First-principles data

ordered Sr$_5$Mg$_{0.5}$Cd$_{0.5}$ (No. 139) was studied in DFT-HSE06, where its E$_f$ equals -0.05 eV atom⁻¹.